Computed values

## ThPtSn (F-43m)
r²SCAN results
m<sub>h</sub>* (harmonic average over directions): 0.175 m₀